Calculated properties

r2SCAN+rVV10 gives a TiO2/SiO2 superlattice (rutile phase, (101) stacking) (2 + 2 cation planes per period, cell relaxed to zero stress, P21/c) (remark: not checked against measurements) an average distance from Ti to its bonded neighbors of 1.927 angstrom, a min. Ti bond length of 1.837 angstrom, a Ti-site ECoN of 5.8, a maximum displacement d_max of Ti from its ideal site of 0.18 angstrom, an average distance from Si to its bonded neighbors of 1.795 angstrom and a min. Si bond length of 1.737 angstrom.